Calculated properties

Crystal, Symmetry, System, Theory, Remark, Result
TiRh, P4/mmm, -1.5% uniaxial strain along [001], TM, "doubtful: the average over energy may be far from the value at the Fermi level itself, and can even change the other way", density of states within about 0.2 eV of the Fermi level 1.249 states/eV per atom
FeMoSe4Cl, P4/nmm, -, HSE06, -, density of states within about 0.4 eV of the Fermi level 0.324 states/eV per atom; largest spin moment on one atom 3.402 μB
cesium sodium scandium chloride double perovskite, Fm-3m, "biaxial ε∥ = +2%, (001) plane", rSCAN, -, calculated smallest direct gap 4.363 eV
Ba2Sc2O5, P4/mmm, -, PBEsol, doubtful, hole mass (harmonic mean over directions) 1.108 m_e
WNbSeTe3, P3m1, +2.25% shear deformation between [1-100] and [11-20], r2SCAN, -, calculated band gap 0.00 eV
MnRh5Cu2, I4/mmm, "biaxial ε∥ = +0.8%, (100) plane", r2SCAN, -, volume 13.3 Å³ per atom
Ti6RuRh, I4/mmm, -, PBEsol, -, lowest optical phonon at the zone centre (negative if imaginary) 160.1 cm⁻¹
ordered Cs1.5Rb0.5S, P-4m2, -, optB88-vdW, -, electron effective mass 0.34 electron masses
Tl2PdF3Br, Amm2, +2.25% shear deformation between [001] and [100], HSE06, -, mean distance to the nearest neighbour 2.288 Å; shortest distance from Pd to its first shell of neighbours 1.968 Å; longest distance from Pd to its first shell of neighbours 2.015 Å
Mo3Rh, Pm-3n, -, PET-OMAD-S (machine-learned potential), -, formation energy 0.00 eV per atom
ilmenite cadmium metastannate, R-3, -, PBEsol, -, electron effective mass 0.17 electron masses
Fe6Co2PtNi, P4mm, -, HSE06, -, density of states within about 0.2 eV of the Fermi level 0.268 states/eV per atom; spin polarisation near the Fermi level -22.53 %; largest spin moment on one atom 3.502 μB
MgAl2GeN4, I-42m, -, PBEsol, -, calculated smallest direct gap 3.255 eV
Pt5Zn3, Pbam, -, r2SCAN, -, bulk modulus 212 GPa
C6FCl2N3O6, C2, at p = 1.5 GPa, r²SCAN+D3(BJ)-ATM, -, volume 13.1 Å³ per atom
PtGeF4, Pmn21, -, PBEsol, doubtful, volume 14.5 Å³ per atom